DFT results

Compound  Space group  Case  Method  Result
ScSbSe  P4/nmm  -  DFT (r2SCAN)  mean density of states in a window of roughly ±0.2 eV centred on EF 0.423 states/eV per atom
rhombohedral In14Ni3Pd3  R3m  Tl substituting for In (next to 4 In and 3 Ni), 1 in 28  hybrid DFT (HSE06)  mean density of states in a window of roughly ±0.4 eV centred on EF 0.203 states/eV per atom